compound & space group & case & theory & remark & result \\
\hline
initially bare rutile-phase SnO$_2$(110) with O replaced by Br (2 Br per O) at an areal density of 4.7 O nm⁻² & - & reaction O(surface) + 2 HBr(g) → 2 Br(surface) + H2O(g), simulation cell with a 1.29 nm² cross-section parallel to the surface & r²SCAN+rVV10 & not checked against measurements; sensitive to the slab's thickness & coverage-averaged reaction energy, 0 → this coverage -1.59 eV; mean ΔE$_{rxn}$ from 3.1 nm⁻² up to this coverage -0.34 eV \\
rearranged form of bare C54-TiSi$_2$(001), after adsorbing 11.5 N per nm² & - & simulation cell with a 1.57 nm² cross-section parallel to the surface & r²SCAN+rVV10 & a rebuilt layer, which a real surface needn't reach & ⟨q$_{Bader}$⟩ before modification, surface Si sites taking up 1 added N -0.64 e; mean QTAIM (Bader) atomic charge of surface Si in the modified surface, 1 added N attached 0.38 e; mean length of the intact back bonds to Si, Ti before the modification (surface Si bonded to 1 N of the added atoms) 2.634 Å; mean length of the intact back bonds to Si, Ti after the modification (surface Si bonded to 1 N of the added atoms) 2.653 Å \\
alpha-GaN & - & Ir$_\text{i}$ center, charge 0, spin 1/2, about Cs symmetry, nucleus: Ir with 3 N at 1.99 to 2.44 Å and 5 Ga at 2.21 to 2.58 Å, part of the defect and with the most spin & PBEsol on HSE06 geometries & transition-metal guests' couplings missed their lab check; much of the isotropic part may be the PAW potential's error; the PAW potential made test molecules' isotropic parts too large; the orbital term is left out, and may be large; the isotropic part lacks core polarization & A$_{iso}$(¹⁹³Ir) -35.7 MHz \\
β-Si$_3$N$_4$ & - & (P$_\text{Si}$ + Hf$_\text{Si}$) complex, ground-state structure at each charge state q & r²SCAN & its two charges lie on unlike sites or axes; not checked against measurements & (+/-) thermodynamic transition level above the valence band edge 3.08 eV; dε(+1/-1)/dP, referenced to the VBM 12 meV/GPa; rate of change with pressure of E$_C$ − E$_T$ for the (+1/-1) level 2 meV/GPa \\
N2 adsorbed on Mo(110) precovered with 3.6 PF3 per nm² & - & 1.12 nm² cell & r²SCAN+rVV10//rev-vdW-DF2 & the same calculation in rev-vdW-DF2 missed its lab check on clean surfaces & adsorbate binding energy (negative = attractive) -1.66 eV; adsorption energy relative to that on the clean surface (positive = destabilized) 0.14 eV \\
bare (110) facet of GaP & - & etch step CH2F2(g) → CH2F (on 1 P) + F (on 1 Ga) (CH2F2 breaking its C-F bond), simulation cell with a 1.25 nm² cross-section parallel to the surface & RPBE//r²SCAN+rVV10 & not checked against measurements & reaction barrier with respect to the adsorbed reactant 1.07 eV; transition-state energy relative to the separated reactants 1.18 eV; transition-state energy relative to the final state, E$_{TS}$ − E$_{FS}$ 1.85 eV; highest overall barrier between any state and a later state on the energy profile 1.18 eV \\
amorphous In-Zn-O with In:Zn = 1:2 & - & O atom (bonded to 4 Zn; 2.76 Å from the defect) at interstitial H (charge -1; as H on metal; nearest metals In at 1.8 Å, Zn at 1.9 Å, Zn at 2.1 Å, In at 2.9 Å and In at 2.9 Å) & LAK on r²SCAN geometries & such values missed their lab check; a learned potential made the glass; usually not the lowest form at this charge & C_Q (e²qQ/h) of ¹⁷O -1.96 MHz \\
clean (010) surface of β-Ga$_2$O$_3$ & - & surface Ga atom (bonded to 2 O, and to 2 F of the adsorbate; 0.2 Å below the adsorbate-free surface's top heavy atom) beside reacted NF3 (split into NO (with O from the slab, with no bond to the surface) and 3 × F (on Ga)), coverage 0.73 × 10¹⁴ cm⁻² & HSE06 ΔSCF on r²SCAN+rVV10 geometries & its lab check passed, but had no case like this; the surface is metastable, as it has a lower form; its calibration, in a metal, may not carry over; other products may be lower & Ga 2p3/2 core ionization energy (relative to the vacuum level of the surface with no adsorbate, calibrated using one experimental peak) 1124.56 eV \\
wurtzite GaN co-doped with Ca (25% of cation sites) and Nb (12.5% of cation sites) & - & zero external stress, random alloy modelled by one Ga$_{30}$Ca$_{12}$Nb$_6$N$_{48}$ SQS & GGA-PBEsol & not checked against measurements & low-frequency dielectric constant for E ⊥ c, clamped cell 13.22; static dielectric tensor component ε$_{33}$ at fixed strain 15.89 \\
PbSe & Fm$\bar{3}$m & cleavage on the (111) plane, split across an interplanar gap of 1.78 Å, exposing selenium on one face and lead on the opposite face & r²SCAN & - & unrelaxed E$_{sep}$ (opening δ = 1.05 Å) 1.008 J/m²; unrelaxed E$_{sep}$ (opening δ = 1.4 Å) 1.450 J/m²; unrelaxed E$_{sep}$ (opening δ = 1.9 Å) 1.905 J/m²; unrelaxed E$_{sep}$ (opening δ = 2.6 Å) 2.240 J/m²; unrelaxed E$_{sep}$ (opening δ = 3.6 Å) 2.437 J/m² \\
a-InGaZnO$_4$ at a surface coverage of 6.9 OH/nm² & - & reaction O-H* + AlEt3 → O-AlEt2* + C2H6 (first ligand exchange), calculated in a cell of 1.16 square nanometers & HSE06-D3(BJ)//r²SCAN+rVV10 & r2SCAN+rVV10 missed its lab check on barriers; one patch of a glass that a learned potential made & ΔE‡ relative to the adsorbed reactants 0.48 eV; transition-state energy relative to the separated reactants -1.60 eV; reverse barrier height measured from the adsorbed product state 2.05 eV \\
O_i in the interfacial region of HfO$_2$ on Ge(001) & - & 5.9 Å into the amorphous HfO2 from interface 1, the upper (001) face of Ge against HfO2, bonded to 3 Hf + 1 O at charge 0, bonded to 3 Hf at charge -2, Fermi level at the VBM of Ge, against O2 molecules & r²SCAN & one site in one model; includes a wider rearrangement of the stack; the defect moves or rebonds away from this site; its depth differs with its charge; not checked against measurements & ΔE$_f$, charge state -2 -0.02 eV \\
reaction Ru(PhEt)(chd)* → Ru(PhEt)* + chd* on Ru(10-15) precovered with 5.9 CO per nm² & - & 1.69 nm² cell, PhEt: ethylbenzene, chd: 1,3-cyclohexadiene & harmonic transition-state theory on rev-vdW-DF2 & this method missed its lab check on clean surfaces' barriers; a bond is so stretched that an adsorbate may be little more than its pieces; an adsorbate's ring lies on the surface, and has nearly left its metal; the barrier may be far too high, as the path may not begin at the reactant's lowest pose; the barrier may be far too high, as the top wasn't joined to the reactant; no saddle, as the path falls straight to the products; may be too fast, as any rise to the separated fragments isn't counted & log10 of the forward rate constant in s⁻¹ at 200 °C 6.6; log10 of the forward rate constant in s⁻¹ at 300 °C 7.7; log10 of the forward rate constant in s⁻¹ at 400 °C 8.6 \\
monoclinic ZrO2 & P21/c & C on O's site next to Ca on Zr's site, charge -1, spin 1/2, on the O site with 3 Zr at a mean 2.09 Å, about C1 symmetry, nucleus: O with 4 Zr at 2.12 to 2.27 Å, 2.7 Å from the atom with the most spin & r²SCAN on HSE06 geometries & - & C$_Q$(¹⁷O) -0.81 MHz; atomic spin population (Voronoi partitioning) 0.014 electrons \\
amorphous In-Ga-Zn-O (In:Ga:Zn = 1:3:6) & - & O atom (neighbours Zn at 1.87 Å (which has 4 O), Zn at 1.90 Å (4 O), Zn at 1.93 Å (4 O); 2.41 Å from the defect) at an O vacancy holding one H (charge +1; as H on metal; the missing O was bonded to 1 Ga and 3 Zn; nearest metals Zn at 1.7 Å, Zn at 2.1 Å, Ga at 2.7 Å, Zn at 2.7 Å and Ga at 3.5 Å) & r²SCAN ΔSCF & not checked against measurements; a learned potential made the glass; without the cell's charged background, about 0.2 eV higher per unit of positive charge & core-electron binding energy shift ΔCEBE of O 1s from the O mean in the defect-free film -0.23 eV \\
Si-H bond cleavage in SiH(GeH$_3$)$_2$-H (SiGe cluster model) by aqueous NH$_2$O⁻ & - & 3 extra explicit H2O, [etchant] = 1 M, associative alternative to the lowest pathway found & r²SCAN-D4/SMD//B3LYP-D4 & this method missed its lab check; rough, as a constrained structure stands in for a saddle & largest free energy barrier at 25 °C measured from the reactants or any preceding minimum 63.8 kJ/mol \\
V_N–F complex near the Si$_3$N$_4$/polar GaN interface & - & 5.1 Å from the Ga-face GaN (0001) interface (interface 1) into the amorphous Si$_3$N$_4$ & r²SCAN & one site in one model; includes a wider rearrangement of the stack; its rebonding leaves an atom further out short of a bond; not checked against measurements & E$_{bind}$(F) (relative to the isolated atom, ε$_F$ at the VBM of GaN, positive if exothermic) 4.51 eV \\
hydroxylated HfO$_2$(001) of the monoclinic phase, with 7.6 bridging OH groups per nm² & - & reaction O-H* + O-BCl2* → (O)2BCl* + HCl (later ligand exchange; following O-H* + BCl3 → O-BCl2* + HCl; the grafted B is bonded to two O of the surface), calculated in a cell of 1.06 square nanometers & r²SCAN+rVV10 & the saddle covers only part of the step & TS bond length of the new H-Cl bond 3.12 angstrom; saddle-point distance R(O···H) of the bond broken in the reaction 0.98 angstrom; saddle-point distance R(B···Cl) of the bond broken in the reaction 2.15 angstrom \\
a free-standing (111) film of 8 cation layers cut from non-polar orthorhombic (Pbcn) Hf0.5Zr0.5O2 & - & indexed on a 4.9 × 5.7 × 5.2 Å cell, Hf and Zr in alternate planes, bare & r²SCAN+rVV10 & not checked against measurements; it may have no barrier to the lower form; only metastable & mean cation Bader charge Q$_B$ in cation layer 1 from the higher-vacuum-level side 2.62 e; mean cation Bader charge Q$_B$ in cation layer 2 from the higher-vacuum-level side 2.68 e; mean cation Bader charge Q$_B$ in cation layer 3 from the higher-vacuum-level side 2.68 e; mean cation Bader charge Q$_B$ in cation layer 4 from the higher-vacuum-level side 2.68 e; mean cation Bader charge Q$_B$ in cation layer 5 from the higher-vacuum-level side 2.68 e; mean cation Bader charge Q$_B$ in cation layer 6 from the higher-vacuum-level side 2.68 e \\
SrO in the rock-salt structure with Ba occupying 4 of the 16 Sr sites in the cell & - & single SQS, relaxed to zero stress & LDA & not checked against measurements & mixing energy relative to 0.75 rock-salt SrO + 0.25 rock-salt BaO 42.7 meV per formula unit \\
amorphous In-Ga-Zn-O (In:Ga:Zn = 2:3:1) & - & Zn atom (neighbours O at 1.91, 1.95, 2.10, 2.11 and 2.45 Å; nearest metal Ga at 2.93 Å; 3.05 Å from the defect) at interstitial H (charge +1; as a hydroxyl; nearest metals Ga at 2.5 Å, In at 2.7 Å, In at 2.9 Å, Zn at 3.1 Å and Ga at 3.1 Å) & r²SCAN & such values missed their lab check; a learned potential made the glass & ⁶⁷Zn quadrupole coupling C_Q (eQV_zz/h) -24.8 MHz; electric field gradient asymmetry parameter 0.67 \\
the aqueous cleavage of the Al-N bond of Al(OH)2(H2O)-NH2 (a cluster model of AlN) by acid hydrolysis with H3O⁺ & - & 3 further explicit waters, etchant at 1 mol/L, hydrolysis & ωB97M-V/SMD//B3LYP-D4 & this method missed its lab check; includes the metal's uptake of water; the metal may hold too few waters & relative electronic energy of the pre-reactive complex (separated reactants set to zero) -87.9 kJ/mol; electronic energy of the transition state relative to the separated reactants (Al-N breaks and H transfer) -36.3 kJ/mol; relative electronic energy of the product complex (separated reactants set to zero) -94.6 kJ/mol \\
gas-phase dissociative ionization e⁻ + Ti(OtBu)4 → Ti(OtBu)3⁺ + OtBu + 2 e⁻ & - & - & ωB97M-V//ωB97X-D3(BJ) & not checked against measurements & reaction threshold energy from thermochemistry at 0 K 10.47 eV \\
bare WC(0001), ending in W & - & ordered monolayer of the thiol C10H5F17S (R-SH → RS* + ½ H2, R = 1H,1H,2H,2H-perfluorodecyl), 2.28 molecules/nm², 1 per cell & BEEF-vdW on rev-vdW-DF2 geometries & not checked against measurements & SAM formation energy per molecule vs the unfunctionalized surface and gas-phase precursor (negative if exothermic) -2.94 eV; work function of the bare surface 5.09 eV \\
SiO$_2$ on polar 4H-SiC surfaces & - & C atom (bonded to 1 H at 1.09 Å and 3 Si at 1.86 to 1.87 Å; bonded to the added H; 3.9 Å into the 4H-SiC from the interface at the Si face (0001) of 4H-SiC) at a Si vacancy with added 3 H (charge -1; 3.4 Å into the 4H-SiC from the interface at the Si face (0001) of 4H-SiC) in a stack & HSE06 & one small model of the interface & ground-state IAO charge of C -0.99 e \\
MoCl$_2$F$_2$ + HF → MoClF$_3$ + HCl (gas-phase protonolysis) & - & - & ωB97M-V//ωB97X-D3(BJ) & - & κ$_{Eckart}$ (highest TS, 100 °C) 1; κ$_{Eckart}$ (highest TS, 200 °C) 1; κ$_{Eckart}$ (highest TS, 300 °C) 1; κ$_{Eckart}$ (highest TS, 400 °C) 1 \\
Cu(hfac)2 adsorbed on Al/Cu-terminated η2-CuAl(001) (axes b < c < a) & - & hfac: hexafluoroacetylacetonate & detailed balance with unit sticking on rev-vdW-DF2 & this method missed its lab check on binding energies & common logarithm of the desorption rate coefficient k$_{des}$ in s⁻¹ at 200 °C -36.1; common logarithm of the desorption rate coefficient k$_{des}$ in s⁻¹ at 300 °C -26.5; common logarithm of the desorption rate coefficient k$_{des}$ in s⁻¹ at 400 °C -19.7 \\
V$_2$N & P$\bar{3}$1m & Ga$_\text{V}$ center, chemical potentials bounded by the elemental phases or spontaneous vacancy formation, competing compounds not considered & optB86b-vdW on r²SCAN geometries & not checked against measurements & defect formation energy of dissolved Ga, V-rich chemical potentials, bulk Ga reference 2.71 eV; defect formation energy of dissolved Ga, N-rich chemical potentials, bulk Ga reference 1.07 eV \\
4H-SiC & - & Ir$_\text{C}$ center, 4H, C(k) site, q = -1, off-center Ir, no phonon-carrier scattering, orientational average & r²SCAN + T-matrix and Boltzmann transport & this method missed its lab check on dopants that give free carriers; the defect's scattering is probably a little low & lattice thermal conductivity at 300 K for a defect concentration of 1 × 10¹⁷ cm⁻³ 421 W/(m·K); k$_L$ (300 K, defect conc. 1e18 cm⁻³) 382 W/(m·K); 300 K lattice thermal conductivity at a defect density of 1E19 cm-3 272 W/(m·K); k$_{ph}$ (300 K, defect conc. 1e20 cm⁻³) 112 W/(m·K) \\
Nb at the coincidence-site interface formed by joining Cu(111) to Ru(0001) & - & Γ = 1/0.72 atoms/nm², 13:12 interface supercell, twisted by 16.1°, Ru lattice strained -2.7% and -2.7% & GGA-PBEsol & the same calculation in r2SCAN missed its lab check; an idealized interface, with no sites tried inside the Ru; the conductor would break within itself first & Rice-Wang embrittlement energy per solute atom, signed negative for embrittlers and positive for cohesion enhancers, solute ending up on the Ru fracture surface 0.55 eV \\
RhSi & P2$_1$3 & B20 structure, (001)[110] shear, other stresses relaxed & r²SCAN & - & interatomic distance of the Rh-Rh neighbours stretched most by the load at 0% strain in shear 2.891 angstrom; interatomic distance of the Rh-Rh neighbours stretched most by the load at 1.4% strain in shear 2.908 angstrom; interatomic distance of the Rh-Rh neighbours stretched most by the load at 3.5% strain in shear 2.935 angstrom; interatomic distance of the Rh-Rh neighbours stretched most by the load at 7% strain in shear 2.984 angstrom; interatomic distance of the Rh-Rh neighbours stretched most by the load at 10.5% strain in shear 3.042 angstrom; interatomic distance of the Rh-Rh neighbours stretched most by the load at 14% strain in shear 3.110 angstrom \\
regular Si–O bond near the SiO$_2$/GaN(1$\bar{1}$00) interface & - & 1.3 Å into the amorphous SiO2 from interface 1, total charge 0, reaction: Si-O + HF → Si-F + H-O & r²SCAN+rVV10 & one path at one site in one model; not checked against measurements & forward energy barrier 1.64 eV; back-reaction barrier, E$_b$,rev 0.76 eV; energy of reaction (final minus initial state) 0.88 eV \\